Calculated properties

## La3Ni [Pnma]
r²SCAN results
average volume per atom: 30.5 Å³ per atom